Relaxed structures from a DFT study of P on O's site in Al2O3 (R-3c)

They can include metastable forms, forms that only their symmetry keeps from distorting, and reference structures, such as a clean host or a free molecule. Many lattices were held, and may come from another functional. Learned potentials proposed many of the starting structures, and made any amorphous part.

A supercell with the defect (32 Al, 47 O and 1 P atoms, charge +1), relaxed in r2SCAN:
80
Lattice="4.7596 8.2438 0 9.5191 0 0 4.7596 -2.7479 -8.6642" pbc="T T T"
Al 9.584 -0.022 -8.454
Al 16.674 4.112 -8.455
Al 14.288 -0.093 -8.426
Al 11.901 4.09 -8.431
O 5.691 -1.519 -7.704
O 7.964 -0.157 -7.668
O 10.467 -1.418 -7.599
O 12.658 -0.142 -7.556
O 10.279 1.485 -7.597
O 12.905 2.69 -7.587
O 8.125 2.789 -7.63
O 15.038 3.894 -7.586
O 10.277 3.997 -7.584
O 12.71 5.523 -7.628
O 17.384 5.583 -7.597
O 15.157 1.108 -7.143
Al 7.497 1.385 -6.807
Al 11.913 1.353 -6.731
Al 14.353 5.426 -6.742
Al 9.496 5.476 -6.743
Al 7.251 -1.623 -6.386
Al 11.866 -1.385 -6.264
Al 9.609 2.809 -6.252
Al 14.308 2.725 -6.17
P 6.129 0.093 -5.681
O 3.917 -1.561 -5.366
O 8.813 -1.521 -5.445
O 11.147 0.11 -5.419
O 8.704 1.441 -5.439
O 13.263 1.409 -5.351
O 6.434 2.748 -5.364
O 11.188 2.659 -5.406
O 8.799 4.231 -5.412
O 13.554 4.225 -5.407
O 10.973 5.43 -5.437
O 15.726 5.492 -5.42
Al 9.485 -0.001 -4.597
Al 11.906 4.123 -4.551
Al 7.153 4.182 -4.55
Al 4.432 -0.045 -4.424
Al 11.811 1.431 -4.08
Al 7.069 1.501 -4.062
Al 9.515 5.478 -4.096
Al 14.267 5.497 -4.091
O 7.994 0.027 -3.331
O 12.601 5.402 -3.258
O 14.968 6.992 -3.257
O 3.18 0.039 -3.186
O 5.436 1.294 -3.176
O 10.204 1.273 -3.237
O 7.873 2.902 -3.208
O 12.595 2.883 -3.226
O 10.428 4.13 -3.229
O 5.674 4.152 -3.219
O 7.866 5.392 -3.218
O 10.191 6.988 -3.234
Al 4.736 2.783 -2.4
Al 9.517 2.76 -2.393
Al 7.088 6.865 -2.397
Al 11.883 6.895 -2.445
Al 4.771 0.04 -1.893
Al 9.512 0.005 -1.939
Al 7.147 4.116 -1.904
Al 11.893 4.13 -1.92
O 1.641 -0.135 -1.098
O 6.412 -0.136 -1.083
O 4.037 1.492 -1.09
O 8.773 1.483 -1.102
O 6.24 2.746 -1.062
O 10.971 2.757 -1.062
O 4.04 4.024 -1.097
O 6.432 5.604 -1.071
O 8.579 6.904 -1.104
O 13.348 6.871 -1.12
O 8.83 4.012 -1.009
O 11.153 5.573 -1.044
Al 2.394 1.364 -0.306
Al 4.778 5.499 -0.266
Al 9.47 5.584 -0.323
Al 7.151 1.351 -0.239

A supercell with the defect (32 Al, 47 O and 1 P atoms, charge +1), relaxed in HSE06:
80
Lattice="4.7596 8.2438 0 9.5191 0 0 4.7596 -2.7479 -8.6642" pbc="T T T"
Al 9.585 -0.023 -8.453
Al 16.674 4.112 -8.456
Al 14.288 -0.096 -8.427
Al 11.901 4.09 -8.43
O 5.691 -1.52 -7.706
O 7.966 -0.157 -7.667
O 10.467 -1.419 -7.599
O 12.657 -0.143 -7.557
O 10.279 1.485 -7.597
O 12.906 2.689 -7.587
O 8.125 2.791 -7.631
O 15.038 3.893 -7.587
O 10.277 3.996 -7.584
O 12.71 5.523 -7.626
O 17.384 5.583 -7.598
O 15.163 1.096 -7.133
Al 7.503 1.385 -6.81
Al 11.914 1.352 -6.732
Al 14.354 5.425 -6.742
Al 9.496 5.477 -6.744
Al 7.252 -1.624 -6.383
Al 11.865 -1.385 -6.264
Al 14.309 2.726 -6.166
Al 9.612 2.811 -6.25
P 6.123 0.095 -5.688
O 3.917 -1.562 -5.368
O 8.815 -1.522 -5.444
O 11.147 0.11 -5.419
O 8.705 1.442 -5.441
O 13.262 1.41 -5.353
O 6.435 2.746 -5.364
O 11.188 2.66 -5.405
O 8.8 4.232 -5.412
O 13.554 4.225 -5.407
O 10.972 5.43 -5.436
O 15.726 5.492 -5.421
Al 9.484 -0.001 -4.599
Al 11.906 4.123 -4.551
Al 7.153 4.182 -4.552
Al 4.429 -0.046 -4.424
Al 11.81 1.432 -4.079
Al 7.067 1.5 -4.062
Al 9.515 5.478 -4.095
Al 14.267 5.498 -4.09
O 7.994 0.028 -3.332
O 12.6 5.401 -3.258
O 14.967 6.992 -3.257
O 3.179 0.039 -3.187
O 5.434 1.294 -3.177
O 10.204 1.274 -3.237
O 7.872 2.901 -3.208
O 12.594 2.884 -3.225
O 10.428 4.13 -3.229
O 5.674 4.152 -3.219
O 7.865 5.391 -3.219
O 10.191 6.988 -3.235
Al 4.735 2.783 -2.402
Al 9.516 2.76 -2.395
Al 7.088 6.865 -2.398
Al 11.884 6.896 -2.448
Al 4.772 0.041 -1.892
Al 9.512 0.005 -1.939
Al 7.146 4.116 -1.904
Al 11.893 4.13 -1.918
O 1.642 -0.136 -1.098
O 6.412 -0.136 -1.084
O 4.036 1.492 -1.09
O 8.773 1.483 -1.103
O 6.239 2.745 -1.062
O 10.97 2.757 -1.06
O 4.04 4.024 -1.097
O 6.432 5.604 -1.071
O 8.579 6.905 -1.104
O 13.348 6.871 -1.12
O 8.831 4.012 -1.009
O 11.152 5.574 -1.044
Al 2.393 1.364 -0.308
Al 4.778 5.498 -0.267
Al 9.469 5.585 -0.326
Al 7.151 1.35 -0.24

A supercell with the defect (32 Al, 47 O and 1 P atoms, charge +1), relaxed in PBEsol:
80
Lattice="4.7596 8.2438 0 9.5191 0 0 4.7596 -2.7479 -8.6642" pbc="T T T"
Al 16.676 4.117 -8.453
Al 14.288 -0.09 -8.423
Al 9.579 -0.018 -8.449
Al 11.903 4.088 -8.428
O 5.693 -1.519 -7.707
O 7.955 -0.155 -7.661
O 10.465 -1.416 -7.599
O 12.654 -0.141 -7.555
O 10.274 1.488 -7.593
O 12.905 2.689 -7.586
O 8.129 2.797 -7.627
O 15.04 3.891 -7.587
O 10.277 3.999 -7.583
O 12.716 5.526 -7.636
O 17.383 5.588 -7.594
O 15.145 1.111 -7.147
Al 7.484 1.4 -6.799
Al 11.912 1.354 -6.731
Al 14.355 5.424 -6.746
Al 9.498 5.481 -6.742
Al 7.257 -1.619 -6.388
Al 11.866 -1.383 -6.262
Al 14.309 2.719 -6.171
Al 9.609 2.81 -6.25
P 6.121 0.084 -5.68
O 3.918 -1.561 -5.364
O 8.818 -1.522 -5.445
O 11.15 0.112 -5.416
O 8.7 1.443 -5.428
O 6.447 2.739 -5.382
O 11.19 2.658 -5.407
O 8.802 4.233 -5.411
O 13.556 4.224 -5.41
O 10.973 5.433 -5.438
O 15.727 5.49 -5.42
O 13.263 1.411 -5.349
Al 9.485 -0.003 -4.598
Al 11.908 4.124 -4.554
Al 7.156 4.18 -4.553
Al 4.429 -0.04 -4.417
Al 11.809 1.432 -4.075
Al 7.074 1.493 -4.066
Al 9.518 5.479 -4.094
Al 14.269 5.496 -4.091
O 7.995 0.023 -3.331
O 12.603 5.399 -3.258
O 14.968 6.991 -3.257
O 3.176 0.045 -3.174
O 5.436 1.289 -3.182
O 10.201 1.271 -3.236
O 7.873 2.902 -3.212
O 12.596 2.884 -3.225
O 5.679 4.148 -3.224
O 10.432 4.129 -3.23
O 7.868 5.391 -3.217
O 10.191 6.989 -3.233
Al 4.74 2.781 -2.402
Al 9.518 2.76 -2.395
Al 7.087 6.862 -2.398
Al 11.883 6.893 -2.446
Al 4.77 0.039 -1.886
Al 9.511 0.005 -1.936
Al 7.149 4.115 -1.903
Al 11.896 4.129 -1.918
O 1.64 -0.139 -1.095
O 6.413 -0.136 -1.082
O 4.038 1.497 -1.088
O 8.772 1.486 -1.104
O 6.238 2.746 -1.063
O 10.97 2.758 -1.062
O 4.042 4.023 -1.094
O 6.433 5.602 -1.071
O 8.578 6.901 -1.104
O 13.347 6.871 -1.119
O 8.83 4.009 -1.011
O 11.156 5.575 -1.045
Al 2.393 1.363 -0.309
Al 4.779 5.501 -0.267
Al 9.474 5.579 -0.322
Al 7.15 1.354 -0.24

A supercell with the defect (32 Al, 47 O and 1 P atoms, charge +1), relaxed in RPBE:
80
Lattice="4.7596 8.2438 0 9.5191 0 0 4.7596 -2.7479 -8.6642" pbc="T T T"
Al 16.675 4.116 -8.453
Al 14.288 -0.088 -8.424
Al 9.58 -0.018 -8.449
Al 11.903 4.087 -8.427
O 5.689 -1.518 -7.705
O 7.957 -0.152 -7.659
O 10.461 -1.416 -7.599
O 12.656 -0.137 -7.555
O 10.277 1.485 -7.592
O 12.901 2.69 -7.585
O 8.123 2.797 -7.626
O 15.041 3.895 -7.586
O 10.279 4.002 -7.583
O 12.717 5.523 -7.634
O 17.385 5.584 -7.594
O 15.145 1.117 -7.158
Al 7.482 1.399 -6.798
Al 11.912 1.354 -6.731
Al 14.355 5.424 -6.745
Al 9.497 5.481 -6.741
Al 7.257 -1.617 -6.388
Al 11.866 -1.382 -6.263
Al 9.608 2.809 -6.25
Al 14.309 2.72 -6.171
P 6.125 0.082 -5.678
O 3.918 -1.556 -5.365
O 8.815 -1.517 -5.444
O 11.147 0.109 -5.416
O 8.701 1.443 -5.428
O 6.445 2.742 -5.383
O 11.188 2.662 -5.406
O 8.799 4.23 -5.411
O 13.554 4.221 -5.409
O 10.977 5.435 -5.436
O 15.73 5.491 -5.419
O 13.268 1.412 -5.35
Al 9.484 -0.003 -4.598
Al 11.908 4.124 -4.552
Al 7.156 4.18 -4.552
Al 4.432 -0.039 -4.418
Al 11.809 1.432 -4.075
Al 7.074 1.493 -4.069
Al 9.519 5.48 -4.094
Al 14.268 5.496 -4.09
O 7.99 0.023 -3.333
O 12.605 5.402 -3.257
O 14.97 6.988 -3.256
O 3.175 0.044 -3.176
O 5.438 1.292 -3.184
O 10.203 1.274 -3.236
O 7.875 2.897 -3.212
O 12.598 2.88 -3.224
O 5.675 4.148 -3.224
O 10.428 4.13 -3.229
O 7.871 5.394 -3.216
O 10.196 6.986 -3.235
Al 4.74 2.781 -2.402
Al 9.517 2.76 -2.395
Al 7.088 6.861 -2.397
Al 11.884 6.893 -2.446
Al 4.771 0.038 -1.887
Al 9.512 0.005 -1.936
Al 7.15 4.114 -1.902
Al 11.896 4.129 -1.917
O 1.638 -0.136 -1.095
O 6.411 -0.133 -1.083
O 4.037 1.493 -1.089
O 8.77 1.482 -1.104
O 6.242 2.746 -1.064
O 10.974 2.758 -1.061
O 4.04 4.027 -1.094
O 6.431 5.598 -1.07
O 8.584 6.9 -1.104
O 13.351 6.871 -1.119
O 8.828 4.012 -1.009
O 11.155 5.57 -1.042
Al 2.393 1.364 -0.309
Al 4.778 5.501 -0.266
Al 9.475 5.577 -0.319
Al 7.15 1.354 -0.24
